Calculated properties

Q: What does HSE06 give for the (11-20) surface of LiBaP (P63/mmc) (4.5 Å film)?
A: The surface energy is 0.55 J/m2.

Q: What does PBEsol give for a (010) slab of monoclinic IrPtGe₂ (P2₁/m) (3.7 Å film)?
A: The surface energy is 1.24 J/m2.

Task: estimate the optPBE-vdW result for the (100) surface of Ti3Sn (I4/mmm) (6.0 Å film) (remark: doubtful: it includes the strain energy of another functional's geometry).
Answer: surface energy 1.67 J/m2

Task: estimate the WC result for a (100) slab of orthorhombic V₄Pd (Fmmm) (6.1 Å film) (remark: doubtful: it includes the strain energy of another functional's geometry).
Answer: surface energy 2.68 J/m2

Q: What does GAM give for a (100) slab of tetragonal LaCoIrGe₂ (I-4m2) (6.1 Å film) (remark: doubtful: it includes the strain energy of another functional's geometry)?
A: The surface energy is 1.27 J/m2.

Q: What does LDA give for a (100) slab of tetragonal Cs₂GeI₄ (I4/mmm) (14.5 Å film) (remark: doubtful: it includes the strain energy of another functional's geometry)?
A: The surface energy is 0.22 J/m2.

Q: What does PBEsol give for a (100) slab of tetragonal MgZr₂In (I4/mmm) (8.7 Å film)?
A: The surface energy is 1.50 J/m2.

Task: estimate the r2SCAN result for a (110) slab of monoclinic Tl₄ZrTe₄ (C2/m) (12.1 Å film).
Answer: surface energy 0.30 J/m2

Q: What does r2SCAN give for a (110) slab of cubic AuInSb (F-43m) (9.4 Å film)?
A: The surface energy is 0.40 J/m2.

Task: estimate the r2SCAN result for a (100) slab of orthorhombic Ba₅Se₄Te (Immm) (9.4 Å film).
Answer: surface energy 0.63 J/m2

Task: estimate the vdW-DF3-opt2 result for a (110) slab of tetragonal MgZrNi₂Bi₂ (I-42d) (10.9 Å film) (remark: doubtful: it includes the strain energy of another functional's geometry).
Answer: surface energy 1.31 J/m2

Q: What does PBEsol give for a (010) slab of orthorhombic Sr₂CaAu (Pnma) (10.3 Å film)?
A: The surface energy is 0.47 J/m2.